- cubic SrSiN<sub>2</sub> (space group Fd-3m, no. 227): r2SCAN+rVV10 energy of formation -1.06 eV/atom
- Heusler Fe<sub>2</sub>VAl: r2SCAN density 6.96 g/cm³, energy above competing phases -49 meV/atom, cohesive energy 4.66 eV/atom
- tetragonal KMnFeAs<sub>2</sub> (space group P4<sub>2</sub>/mmc, no. 131): r2SCAN density 4.37 g/cm³, cohesive energy 3.41 eV/atom, states at Fermi level 0.14 per eV per atom
- Zn(IO3)2 (space group P21): r2SCAN+D4 density 5.30 g/cm³; vs expt.: Zn(IO3)2 (phase not stated): density = 5.063 g/cm³ (278 K)
- triclinic (As<sub>4</sub>S<sub>4</sub>)(SI<sub>2</sub>) (space group P1, no. 1): r2SCAN+D4 energy of formation -0.05 eV/atom
- KCuCl3 (space group Cmcm): r2SCAN+rVV10 density 2.55 g/cm³, energy above competing phases 75 meV/atom, cohesive energy 3.15 eV/atom; vs expt.: KCuCl3 (monoclinic, P21/c): density = 2.86 g/cm³
- rhombohedral ZrH<sub>3</sub> (space group R-3c, no. 167): the learned potential PET-MAD, at its own relaxed structure and not DFT's volume, as a learned potential alone relaxes it 7.84 Å³ per atom, formation energy, as a learned potential alone relaxes it -0.375 eV per atom, energy above rivals, as a learned potential alone relaxes it 164 meV per atom
- rhombohedral Ni<sub>3</sub>UO<sub>6</sub> (space group R-3, no. 148): r2SCAN+rVV10 largest atomic moment 1.59 μB, magnetisation 0.21 T, lead of parallel spins over the best other order -13.9 meV per magnetic atom